First-principles data

With DFT (LDA), we obtain for HgMg2SSe2 [Cmc21, no. 36] a ΘD (elastic) of 180.2 K. Calculations on Cr2Cu2Ca2TeS5 [Pm, no. 6] with DFT-PBEsol yield a ΘD (elastic) of 332.6 K. With EAM (force field), we obtain for AgTi [R-3m, no. 166] a ΘD (elastic) of 265.8 K. Calculations on gamma-titanium aluminide with DFT-PBEsol yield a ΘD (elastic) of 559.5 K. With DFT-HSE06, we obtain for Mg2Cd3STe4 [Cm, no. 8] a ΘD (elastic) of 186.0 K. Calculations on cubic potassium hexafluorogermanate with DFT-PBEsol yield a ΘD (elastic) of 225.5 K. With DFT-r2SCAN, we obtain for NiTiSi2 [Cmcm, no. 63] a ΘD (elastic) of 560.1 K. With DFT-PBEsol, we obtain for Ti3Mg2O8 [C2/m, no. 12] a ΘD (elastic) of 543.5 K. Calculations on Ni2W [C2/m, no. 12] with DFT-HSE06 yield a ΘD (elastic) of 394.4 K. With DFT-HSE06, we obtain for Cd2MgSSe2 [Imm2, no. 44] a ΘD (elastic) of 220.2 K. Calculations on BiIn4 [P-3m1, no. 164] with PET-OMAD-S (machine-learned potential) yield a ΘD (elastic) of 100.4 K. With DFT-PBEsol, we obtain for Ru9O10 [P-1, no. 2] a ΘD (elastic) of 391.3 K. With PET-OMat-S (machine-learned potential), we obtain for CoTa [Immm, no. 71] a ΘD (elastic) of 302.3 K. With DFT-PBEsol, we obtain for MoCr4Nb2Ta [Pmmm, no. 47] a ΘD (elastic) of 409.6 K. With DFT-PBEsol, we obtain for Ag2Pt3Ti [Cmmm, no. 65] a ΘD (elastic) of 300.3 K. With DFT-PBEsol, we obtain for Ni3Te4 [R-3m, no. 166] a ΘD (elastic) of 208.2 K.